formula, symmetry, system, functional, remark, result
monoclinic BiSbTe3, #10, "Ba replacing Sb (BaSb), alloy with an ordered atomic arrangement", r2SCAN+rVV10 with HSE06 band edges + a hydrogenic model with r2SCAN's band mass, "an unsure finite-size correction; spin-orbit coupling matters here, and is left out; this method missed its lab check", (-/0) CTL above the VBM 0.00 eV; (-/0) CTL below the CBM 0.60 eV
"hydroxylated α-cristobalite SiO2(101) (single silanols, 4.9 OH/nm²)", -, "band of the C-C stretch of CH bonded to two C and Hf (mixed with the rock of CH3 bonded to N; the lower in wavenumber of 2 such; one mode per cell) at the reacting site before the step O-Hf(C5H5)(NMe2)2* → O-HfH(C5H5)(NMe2)* + MeN=CH2 (earlier: HfCp(NMe2)3 binds at O-H and loses NMe2 as HNMe2), 1.6 nm² per periodic cell", r2SCAN+rVV10, -, "d_avg of the bonds involved in the stretching mode 1.416 Å; k_∥ (Cartesian, interatomic, along the bond) 29.0 eV/Å²; weight of the assigned motion in the band 57 %"
an O vacancy near the interface of SiO2 on the polar faces of 4H-SiC, -, "3.1 Å into the amorphous SiO2 from interface 1, the Si face, (0001), of 4H-SiC against SiO2, total charge 0, reaction: Si-Si + a free H atom → Si• + H-Si, or a bridge of H", r2SCAN, "one path at one site in one model; the reactants have a lower arrangement; only H's modes are counted, with one too many at the saddle; not checked against measurements", "change in forward barrier height due to zero-point energy, for hydrogen 0.077 eV; zero-point energy contribution to the forward reaction barrier for deuterium 0.055 eV; zero-point energy correction to the reverse barrier for hydrogen -0.085 eV; ΔE_ZPE,rev (D) -0.060 eV; zero-point vibrational energy (ZPVE) correction to the energy of reaction, with H 0.163 eV; change in reaction energy due to zero-point energy, deuterated 0.115 eV"
"6-atom Ru cluster on CH3-terminated Si(111), with one CH3 per top-layer Si atom", -, no reaction with the surface, r2SCAN+rVV10, this method missed its lab check; may include a change of the surface itself; an atom lies within the surface; the lowest form lies wholly beneath the top layer; the flat form isn't level, E_upright/heaped − E_flat 0.96 eV
cubic Ir, #225, "triangular Ir_10 island on the (111) face, one monolayer in height, in registry with no stacking fault, not reconstructed, 6×6 periodic cell, perimeter of type B steps (triangular microfacets)", PBEsol, -, energy released on atomic relaxation 1.70 eV; mean nearest-neighbour distance between island atoms 2.604 Å; average vertical distance above the clean terrace plane 2.13 Å
bare GaAs(110), -, "adsorbed atomic O, coverage 0.74 per nm²", r2SCAN on r2SCAN+rVV10 geometries, a bond of the surface opens, ΔE_vac relative to the adsorbate-free surface 0.10 eV
bare (100) face of MgO, -, "N atom (bonded to 2 C and Hf) of intact adsorbed Hf(NEtMe)4, adsorption density 0.71 nm⁻²", r2SCAN ΔSCF on r2SCAN+rVV10 geometries, not checked against measurements, N 1s binding energy shift vs. N bound to 2 C and Hf in gaseous TEMAH -1.00 eV; N 1s initial-state shift vs. N bonded to 2 C and Hf in TEMAHf vapor -0.26 eV; final-state term ΔE_final of the N 1s binding-energy shift from N with 2 C and one Hf as nearest neighbours in Hf(NEtMe)4 vapour -0.74 eV
in-plane diffusion of Cl in the Σ3 (112)/[1-10] symmetric tilt GB of BCC W, -, -, PBEsol, the same calculation in r2SCAN missed its lab check, "vacancy-mediated migration barrier of substitutional Cl on W sites along [11-1], as an Cl–vacancy pair 2.50 eV"